At the hybrid DFT (HSE06) level, V_As near the Al2O3/GaAs(001) interface (Ga-terminated GaAs) (4.7 Å into the GaAs from interface 1, the upper cation-terminated (001) face of GaAs against Al2O3, at a site bonded to 4 Ga) (remark: one site in one model; a metastable level; the defect moves or rebonds away from this site; this method missed its lab check) shows a thermodynamic charge-state transition energy (-1/-2) from the valence band top of GaAs of 1.14 eV, an energy from the -1/-2 defect transition level up to the GaAs CBM of 0.11 eV, a Fermi level above the amorphous Al2O3 VBM at which charge states -1 and -2 have equal formation energy of 3.88 eV, a separation between the amorphous Al2O3 conduction-band edge and the -1/-2 trap level, EC − Et of 1.56 eV, a thermodynamic charge-state transition energy (-2/-3) from the valence band top of GaAs of 0.70 eV and an energy from the -2/-3 defect transition level up to the GaAs CBM of 0.54 eV.